Simulation summary

F at the coherent twin boundary of a Σ3 (111)[1-10] symmetric tilt bicrystal of fcc Ir, segregant areal density 1.3 nm^-2
functional: r2SCAN
remark: this method missed its lab check
E_seg at the most stable site (reference: most stable site in bulk Ir, negative = bound): -0.30 eV

amorphous In-Zn oxide (In:Zn = 2:1), In atom (bonded to 5 O; to 6 O without the defect; 2.36 Å from the defect) at an O vacancy with one H 3.1 Å away (charge -1; as H on metal; the missing O was bonded to 3 In; the metals nearest to the vacant site are In at 1.5 Å, In at 2.1 Å, In at 2.4 Å, Zn at 2.4 Å and In at 3.6 Å)
functional: LAK on r2SCAN geometries
remark: such values missed their lab check, which had only other elements; a learned potential made the glass; it may ionize in a larger cell; metals trap two of the electrons, and in HSE06 such forms are almost never as stable as charge +1; includes a lasting rearrangement of the glass
¹¹⁵In nuclear quadrupole coupling constant (C_Q): -371 MHz

shorted Hf0.5Zr0.5O2-based FeCAP (Pca21 phase, (111) orientation) with Pt(111) electrodes, 6 cation planes thick, ordered alloy, fcc Pt strained to fit the film, abrupt single-domain model, polarization counted from cubic fluorite, with 1/2 O removed and 1/2 N added for each outermost cation at its top interface, polarized away from the top interface, at the interface that the polarization points away from
functional: r2SCAN+rVV10
remark: not checked against measurements
number of contacts per unit area between film N and electrode Pt atoms: 13.3 per nm²
minimum distance between N in the film and Pt in the electrode: 2.01 angstrom
average length of interfacial contacts between N atoms of the film and Pt atoms of the electrode: 2.05 angstrom
number of contacts per unit area between film Hf and electrode Pt atoms: 11.0 per nm²
minimum distance between Hf in the film and Pt in the electrode: 2.82 angstrom
average length of interfacial contacts between Hf atoms of the film and Pt atoms of the electrode: 3.24 angstrom

Si44O66 model of amorphous SiOₓ with x = 1.5, reaction Si-O + HCl → Si-Cl + H-O of one molecule with one Si-O bond, at one 1.66 Å bond picked for a low transition state, with the attacked Si bonded to 3 O and 1 Si, and the leaving O to 2 Si at an angle of 121° to the bond, at the transition state
functional: r2SCAN+rVV10
remark: the glass is a bond-switching model; a higher saddle may lie on the way
d(Si–O) between the attacked and leaving atoms: 2.75 angstrom
Si···Cl separation of the attacked centre and the guest molecule's Cl: 2.13 angstrom
separation of the migrating hydrogen from the molecule-derived chlorine: 2.48 angstrom
leaving O–transferred H separation: 0.97 angstrom